Calculated properties

When the reaction cyclo[C(CH2CH3)(O)CHCHCHCH]* → (EtCp)* + O* on Mo(110) is calculated with harmonic transition-state theory on r2SCAN+rVV10//rev-vdW-DF2 (remark: the same calculation in rev-vdW-DF2 missed its lab check on barriers), the log₁₀ of the forward rate constant k_f (s⁻¹) at 200 °C is 10.7, the log₁₀ of the forward rate constant k_f (s⁻¹) at 300 °C is 11.2, the log₁₀ of the forward rate constant k_f (s⁻¹) at 400 °C is 11.5 and the log10 of the reverse rate coefficient in s⁻¹ per surface site at 300 °C, for unit coverages of the reacting species is -4.1.
When the reaction Ru(CH2CHCHCH2)(PhEt)* + O* → Ru(cyclo[C(CHCH3)CHCHCHCHCH])(CH2CHCHCH2)* + OH* on Ru(10-11) (PhEt: ethylbenzene) is calculated with harmonic transition-state theory on RPBE//rev-vdW-DF2 (remark: the barrier may be far too high, as the path may not begin at the reactant's lowest pose), the log₁₀(k_1/s⁻¹), forward step, per site with θ = 1 for each adsorbed reactant, T = 200 °C is -3.9, the log₁₀(k_1/s⁻¹), forward step, per site with θ = 1 for each adsorbed reactant, T = 300 °C is -1.0 and the log₁₀(k_1/s⁻¹), forward step, per site with θ = 1 for each adsorbed reactant, T = 400 °C is 1.0.
When the surface reaction Al(C2H5)3(ads) + ScBr3(ads) → Al(C2H5)3Br(ads) + ScBr2(ads) on Al/Sc-terminated Al3Sc(111) is calculated with harmonic transition-state theory on optB88-vdW//rev-vdW-DF2 (remark: the same calculation in rev-vdW-DF2 missed its lab check on barriers; the saddle is only one stage's, and another may be higher; DFT didn't follow the whole path), the log₁₀(k_1/s⁻¹), forward step, per site with θ = 1 for each adsorbed reactant, T = 200 °C is -3.9, the log₁₀(k_1/s⁻¹), forward step, per site with θ = 1 for each adsorbed reactant, T = 300 °C is -1.2, the log₁₀(k_1/s⁻¹), forward step, per site with θ = 1 for each adsorbed reactant, T = 400 °C is 0.7 and the log10 of the reverse rate coefficient in s⁻¹ per surface site at 300 °C, for unit coverages of the reacting species is 7.4.
We ran harmonic transition-state theory on r2SCAN+rVV10//rev-vdW-DF2 on Rh(acac)3* decomposition to Rh(CH3C(O)CHC(CH2)O)(acac)2* and H* over Rh(111) (acac: acetylacetonate) (remark: the same calculation in rev-vdW-DF2 missed its lab check on barriers; the slab's lower magnetic state isn't used) and found that its log₁₀ of the forward rate constant k_f (s⁻¹) at 200 °C is 10.7, its log₁₀ of the forward rate constant k_f (s⁻¹) at 300 °C is 11.1, its log₁₀ of the forward rate constant k_f (s⁻¹) at 400 °C is 11.4, its log10 of the reverse rate coefficient in s⁻¹ per surface site at 300 °C, for unit coverages of the reacting species is -2.7 and its common logarithm of the reaction probability per molecule striking the surface from the gas at 300 °C is 0.0.
When the reaction CHCHC* → CHC* + CH* on Si-terminated IrSi(011) (axes b < a < c) is calculated with harmonic transition-state theory on RPBE//rev-vdW-DF2 (remark: the barrier may be far too high, as the path may not begin at the reactant's lowest pose), the log₁₀ of the forward rate constant k_f (s⁻¹) at 200 °C is -6.6, the log₁₀ of the forward rate constant k_f (s⁻¹) at 300 °C is -3.1, the log₁₀ of the forward rate constant k_f (s⁻¹) at 400 °C is -0.7 and the log10 of the reverse rate coefficient in s⁻¹ per surface site at 300 °C, for unit coverages of the reacting species is 8.9.
We ran harmonic transition-state theory on optB88-vdW//rev-vdW-DF2 on the dissociation step *CH2C → *CH2 + *C on the Si-terminated (111) facet of CoSi2 (remark: the same calculation in rev-vdW-DF2 missed its lab check on barriers; the surface itself rearranges) and found that its log₁₀ of the forward rate constant k_f (s⁻¹) at 200 °C is -3.3, its log₁₀ of the forward rate constant k_f (s⁻¹) at 300 °C is -0.6, its log₁₀ of the forward rate constant k_f (s⁻¹) at 400 °C is 1.3 and its log10 of the reverse rate coefficient in s⁻¹ per surface site at 300 °C, for unit coverages of the reacting species is 7.3.
We ran harmonic transition-state theory on optB88-vdW//rev-vdW-DF2 on the reaction RuCp2* → Ru(Cp)* + (Cp)* on Ru/Si-terminated CsCl-type RuSi(110) (remark: the same calculation in rev-vdW-DF2 missed its lab check on barriers; the saddle is mainly another motion than the bond's breaking) and found that its log₁₀ of the forward rate constant k_f (s⁻¹) at 200 °C is -9.1, its log₁₀ of the forward rate constant k_f (s⁻¹) at 300 °C is -5.2, its log₁₀ of the forward rate constant k_f (s⁻¹) at 400 °C is -2.5, its log10 of the reverse rate coefficient in s⁻¹ per surface site at 300 °C, for unit coverages of the reacting species is -11.7 and its common logarithm of the reaction probability per molecule striking the surface from the gas at 300 °C is -15.9.
We ran harmonic transition-state theory on RPBE//rev-vdW-DF2 on the reaction Ta((CH3)3CN)(N(CH3)2)* → Ta((CH3)3CN)* + N(CH3)2* on Si-terminated TaSi2(10-12) (remark: the barrier may be too low, as DFT didn't follow the whole path) and found that its log₁₀ of the forward rate constant k_f (s⁻¹) at 200 °C is -1.1, its log₁₀ of the forward rate constant k_f (s⁻¹) at 300 °C is 1.2, its log₁₀ of the forward rate constant k_f (s⁻¹) at 400 °C is 2.8 and its log10 of the reverse rate coefficient in s⁻¹ per surface site at 300 °C, for unit coverages of the reacting species is 7.8.
When the reaction cyclo[C(CH2CH3)CH2CH2CH2CH]* → cyclo[C(CH2CH3)CH2CH2CHCH]* + H* on Ir(111) is calculated with harmonic transition-state theory on rev-vdW-DF2 (remark: this method missed its lab check on barriers), the log₁₀ of the forward rate constant k_f (s⁻¹) at 200 °C is 9.8, the log₁₀ of the forward rate constant k_f (s⁻¹) at 300 °C is 10.4, the log₁₀ of the forward rate constant k_f (s⁻¹) at 400 °C is 10.8, the log10 of the reverse rate coefficient in s⁻¹ per surface site at 300 °C, for unit coverages of the reacting species is 5.9 and the common logarithm of the reaction probability per molecule striking the surface from the gas at 300 °C is 0.0.
We ran harmonic transition-state theory on RPBE//rev-vdW-DF2 on the surface dissociation step CH3CH2CH2* + * → CH3CH2CH* + H* on Ni/Si-terminated NiSi(111) (remark: the barrier may be too low, as DFT didn't follow the whole path) and found that its log₁₀ of the forward rate constant k_f (s⁻¹) at 200 °C is -1.6, its log₁₀ of the forward rate constant k_f (s⁻¹) at 300 °C is 0.9, its log₁₀ of the forward rate constant k_f (s⁻¹) at 400 °C is 2.7 and its log10 of the reverse rate coefficient in s⁻¹ per surface site at 300 °C, for unit coverages of the reacting species is 3.5.
We ran harmonic transition-state theory on optB88-vdW//rev-vdW-DF2 on the reaction Al(C2H5)(Cp)* → Al(C2H5)* + (Cp)* on Al-terminated Al3Ti(110) (remark: the same calculation in rev-vdW-DF2 missed its lab check on barriers; the saddle has no imaginary mode on a rigid slab) and found that its log₁₀ of the forward rate constant k_f (s⁻¹) at 200 °C is 10.6, its log₁₀ of the forward rate constant k_f (s⁻¹) at 300 °C is 10.9, its log₁₀ of the forward rate constant k_f (s⁻¹) at 400 °C is 11.1 and its log10 of the reverse rate coefficient in s⁻¹ per surface site at 300 °C, for unit coverages of the reacting species is 9.2.
We ran harmonic transition-state theory on optB88-vdW//rev-vdW-DF2 on the reaction Al(CH2CHCH2)(N(CH3)2)2* → Al(CH2CHCH2)(N(CH3)2)* + N(CH3)2* on Al/Rh-terminated RhAl(110) (remark: the same calculation in rev-vdW-DF2 missed its lab check on barriers) and found that its log₁₀ of the forward rate constant k_f (s⁻¹) at 200 °C is 5.0, its log₁₀ of the forward rate constant k_f (s⁻¹) at 300 °C is 6.6, its log₁₀ of the forward rate constant k_f (s⁻¹) at 400 °C is 7.7, its log10 of the reverse rate coefficient in s⁻¹ per surface site at 300 °C, for unit coverages of the reacting species is 8.1 and its common logarithm of the reaction probability per molecule striking the surface from the gas at 300 °C is 0.0.
When the reaction HF* → F* + H* on Si-terminated tetragonal MoSi2(112) is calculated with harmonic transition-state theory on optB88-vdW//rev-vdW-DF2 (remark: the same calculation in rev-vdW-DF2 missed its lab check on barriers; the surface itself rearranges), the log₁₀ of the forward rate constant k_f (s⁻¹) at 200 °C is 8.6, the log₁₀ of the forward rate constant k_f (s⁻¹) at 300 °C is 9.1, the log₁₀ of the forward rate constant k_f (s⁻¹) at 400 °C is 9.4, the log10 of the reverse rate coefficient in s⁻¹ per surface site at 300 °C, for unit coverages of the reacting species is -7.7 and the common logarithm of the reaction probability per molecule striking the surface from the gas at 300 °C is -2.4.
We ran harmonic transition-state theory on RPBE//rev-vdW-DF2 on the transfer of one fluorine atom from adsorbed Mo(NH2)F6 to the Mo/N-terminated β-Mo2N(001) surface to leave adsorbed Mo(NH2)F5 (remark: the program warned about an electronic state) and found that its log₁₀ of the forward rate constant k_f (s⁻¹) at 200 °C is 13.0, its log₁₀ of the forward rate constant k_f (s⁻¹) at 300 °C is 13.1, its log₁₀ of the forward rate constant k_f (s⁻¹) at 400 °C is 13.1 and its log10 of the reverse rate coefficient in s⁻¹ per surface site at 300 °C, for unit coverages of the reacting species is 4.2.
We ran harmonic transition-state theory on r2SCAN+rVV10//rev-vdW-DF2 on SiFI* -> SiF* + I* on RhSi(011) with the MnP structure, Si-terminated, in the b < a < c setting (remark: the same calculation in rev-vdW-DF2 missed its lab check on barriers) and found that its log₁₀ of the forward rate constant k_f (s⁻¹) at 200 °C is 8.7, its log₁₀ of the forward rate constant k_f (s⁻¹) at 300 °C is 9.4, its log₁₀ of the forward rate constant k_f (s⁻¹) at 400 °C is 9.9 and its log10 of the reverse rate coefficient in s⁻¹ per surface site at 300 °C, for unit coverages of the reacting species is 10.3.
We ran harmonic transition-state theory on optB88-vdW//rev-vdW-DF2 on cyclo[CCCHCHCH]* → CCHCHCHC* on Al-terminated Al3Ta(110) (remark: the same calculation in rev-vdW-DF2 missed its lab check on barriers) and found that its log₁₀ of the forward rate constant k_f (s⁻¹) at 200 °C is 5.6, its log₁₀ of the forward rate constant k_f (s⁻¹) at 300 °C is 6.9, its log₁₀ of the forward rate constant k_f (s⁻¹) at 400 °C is 7.8 and its log10 of the reverse rate constant in s⁻¹ at 300 °C is 8.5.
When the reaction ZnF2* → ZnF* + F* on W(110) is calculated with harmonic transition-state theory on r2SCAN+rVV10//rev-vdW-DF2 (remark: the same calculation in rev-vdW-DF2 missed its lab check on barriers; an adsorbate has partly split; no saddle, as the path falls straight to the products), the log₁₀ of the forward rate constant k_f (s⁻¹) at 200 °C is 12.8, the log₁₀ of the forward rate constant k_f (s⁻¹) at 300 °C is 12.7 and the log₁₀ of the forward rate constant k_f (s⁻¹) at 400 °C is 12.6.
We ran harmonic transition-state theory on optB88-vdW//rev-vdW-DF2 on the reaction CNH2* → CNH* + H* on Si-terminated C49-TiSi2(021) (axes a < c < b) (remark: the same calculation in rev-vdW-DF2 missed its lab check on barriers) and found that its log₁₀ of the forward rate constant k_f (s⁻¹) at 200 °C is 4.4, its log₁₀ of the forward rate constant k_f (s⁻¹) at 300 °C is 6.0, its log₁₀ of the forward rate constant k_f (s⁻¹) at 400 °C is 7.1 and its log10 of the reverse rate coefficient in s⁻¹ per surface site at 300 °C, for unit coverages of the reacting species is 3.3.
When CHCHCHCCHO* + O* -> CHCHCHCCO* + OH* on Cu (111) is calculated with harmonic transition-state theory on r2SCAN+rVV10//rev-vdW-DF2 (remark: the same calculation in rev-vdW-DF2 missed its lab check on barriers), the log₁₀(k_1/s⁻¹), forward step, per site with θ = 1 for each adsorbed reactant, T = 200 °C is 0.4, the log₁₀(k_1/s⁻¹), forward step, per site with θ = 1 for each adsorbed reactant, T = 300 °C is 2.7, the log₁₀(k_1/s⁻¹), forward step, per site with θ = 1 for each adsorbed reactant, T = 400 °C is 4.4 and the log10 of the reverse rate coefficient in s⁻¹ per surface site at 300 °C, for unit coverages of the reacting species is 0.0.
We ran harmonic transition-state theory on RPBE//rev-vdW-DF2 on the reaction SiH4* → SiH3* + H* on Si-terminated NiSi2(111) and found that its log₁₀ of the forward rate constant k_f (s⁻¹) at 200 °C is 2.2, its log₁₀ of the forward rate constant k_f (s⁻¹) at 300 °C is 3.8, its log₁₀ of the forward rate constant k_f (s⁻¹) at 400 °C is 5.0, its log10 of the reverse rate coefficient in s⁻¹ per surface site at 300 °C, for unit coverages of the reacting species is -0.3 and its common logarithm of the reaction probability per molecule striking the surface from the gas at 300 °C is -11.0.
When SiH3OC(CH3)(CHC(CH3)(O))* → SiH3* + acac* on Co(0001) (acac: acetylacetonate) is calculated with harmonic transition-state theory on rev-vdW-DF2 (remark: this method missed its lab check on barriers; a lower, chelated state may have been missed; the path may rise further; it probably has a faster way to split; only an estimate, as no saddle converged; further bonds break past the saddle), the log₁₀ of the forward rate constant k_f (s⁻¹) at 200 °C is 10.9, the log₁₀ of the forward rate constant k_f (s⁻¹) at 300 °C is 11.1 and the log₁₀ of the forward rate constant k_f (s⁻¹) at 400 °C is 11.3.
When the dissociation AlI* → Al* + I* on Al/Ni-terminated NiAl(110) is calculated with harmonic transition-state theory on rev-vdW-DF2 (remark: this method missed its lab check on barriers), the log₁₀ of the forward rate constant k_f (s⁻¹) at 200 °C is 5.7, the log₁₀ of the forward rate constant k_f (s⁻¹) at 300 °C is 6.9, the log₁₀ of the forward rate constant k_f (s⁻¹) at 400 °C is 7.7, the log10 of the reverse rate coefficient in s⁻¹ per surface site at 300 °C, for unit coverages of the reacting species is 10.9 and the common logarithm of the reaction probability per molecule striking the surface from the gas at 300 °C is 0.0.
We ran harmonic transition-state theory on optB88-vdW//rev-vdW-DF2 on the reaction SiH4* + Br* → SiH3* + HBr* on Si-terminated ZrSi2(021) (axes c < a < b) (remark: the same calculation in rev-vdW-DF2 missed its lab check on barriers; a lower path, on which other bonds change too, may exist) and found that its log₁₀(k_1/s⁻¹), forward step, per site with θ = 1 for each adsorbed reactant, T = 200 °C is -5.7, its log₁₀(k_1/s⁻¹), forward step, per site with θ = 1 for each adsorbed reactant, T = 300 °C is -2.4, its log₁₀(k_1/s⁻¹), forward step, per site with θ = 1 for each adsorbed reactant, T = 400 °C is -0.1 and its log10 of the reverse rate coefficient in s⁻¹ per surface site at 300 °C, for unit coverages of the reacting species is 4.1.
We ran harmonic transition-state theory on r2SCAN+rVV10//rev-vdW-DF2 on the reaction COOH* → CO* + OH* on Co/Si-terminated CoSi(100) (remark: the same calculation in rev-vdW-DF2 missed its lab check on barriers; the saddle is mainly another motion than the bond's breaking; the slab's lower magnetic state isn't used) and found that its log₁₀ of the forward rate constant k_f (s⁻¹) at 200 °C is 5.6, its log₁₀ of the forward rate constant k_f (s⁻¹) at 300 °C is 7.0 and its log₁₀ of the forward rate constant k_f (s⁻¹) at 400 °C is 8.0.